a shorted capacitor of polar (Pca21) Hf0.5Zr0.5O2 (001) between N-ended NbN(111) electrodes, 8 cation planes thick, ordered alloy, rock-salt NbN strained to fit the film, abrupt single-domain model, polarization counted from cubic fluorite, planes counted from the interface that the polarization points away from by r2SCAN+rVV10 (remark: not checked against measurements; an electrode reconstructed) => average Bader charge of the cations in cation plane 1 2.62 e, average Bader charge of the cations in cation plane 2 2.66 e, average Bader charge of the cations in cation plane 3 2.66 e, average Bader charge of the cations in cation plane 4 2.66 e, average Bader charge of the cations in cation plane 5 2.67 e, average Bader charge of the cations in cation plane 6 2.67 e
decomposition of SiCl<sub>2</sub>SiCl<sub>3</sub>* into SiCl<sub>3</sub>* + SiCl<sub>2</sub>* on the Si-terminated (021) facet of TiSi<sub>2</sub> in the C49 structure (cell axes a < c < b) by rev-vdW-DF2 => d<sub>TS</sub>(Si–Si) of the breaking bond 2.71 Å, modulus of the imaginary harmonic frequency of the transition structure on a rigid slab 79 1/cm, net charge on the adsorbate at the saddle point (Bader partitioning) -0.56 e, ZPE(TS) − ZPE(reactant state) -0.03 eV
TiNi<sub>2</sub>Cu in Pmmn, averaged over orientations, grain-boundary-free, specularity parameter 0, a shorter than b by RPBE + a Boltzmann size-effect model (remark: not checked against measurements; its bulk resistivity comes from a calculation that missed its lab check) => film resistivity ρ at t = 5 nm, T = 295 K 32.5 μΩ·cm, film resistivity ρ at t = 10 nm, T = 295 K 25.4 μΩ·cm, film resistivity ρ at t = 20 nm, T = 295 K 21.7 μΩ·cm, film resistivity ρ at t = 50 nm, T = 295 K 19.5 μΩ·cm
amorphous HfO<sub>2</sub> slab terminated by 6.7 F per nm², reaction aniline → NHPh* + H* (by N-H scission), supercell area of 1.19 nm² by HSE06-D3(BJ)//r2SCAN+rVV10 (remark: r2SCAN+rVV10 missed its lab check on barriers; one patch of a glass that a learned potential made; the slab has a lower form) => transition-state energy relative to the separated reactants -0.32 eV
gaseous SiBr3I⁻, doublet, anion of: tribromoiodosilane by ωB97X-D3(BJ) => maximum Hirshfeld atomic spin population for Br 0.20, Hirshfeld spin on I 0.32
dipolar dissociation (DD) channel e⁻ + SnH<sub>3</sub>(OH) → H⁻ + [SnH<sub>2</sub>(OH)]⁺ + e⁻ (gas phase) by CCSD(T)//ωB97X-D3(BJ) (remark: not checked against measurements) => thermochemical onset at 0 K 9.92 eV
Al atom inserted into amorphous ZnSnO<sub>3</sub>, +3 charge state, average over supercells by r²SCAN (remark: a learned potential made the glass) => atoms-in-molecules charge of Al in the pre-migration state 2.58 e, total magnetisation at the starting point of the migration path 0 μB, d<sub>min</sub>(Al–X), X = any atom, migration initial state 1.78 Å, E<sub>strain</sub>(IS) of the amorphous host, migration 5.44 eV
amorphous mixed oxide of indium, gallium and zinc in the atomic proportions 4:1:1, O atom (bonded to 3 In and 1 Zn; 2.59 Å from the defect) at an O vacancy holding one H (charge -1; as H on metal; the missing O was bonded to 3 In and 1 Ga; nearest metals In at 2.2 Å, In at 2.2 Å, Ga at 2.6 Å, In at 2.9 Å and In at 3.0 Å) by r²SCAN (remark: such values missed their lab check; a learned potential made the glass; metals trap two of the electrons, and in HSE06 such forms are almost never as stable as charge +1; includes a lasting rearrangement of the glass) => ¹⁷O quadrupole coupling C_Q (eQV_zz/h) 3.31 MHz, EFG asymmetry parameter η 0.29